DFT results

Crystal, Space group, Functional, Calculated band gap [eV]
Au3Pt, I4/mmm, hybrid DFT (HSE06), 0.00